Computed values

At the r2SCAN level, magnesium iridium palladium germanide (Mg₄IrPdGe₂) (P6̄m2) shows a V/N of 17.5 Å³/atom.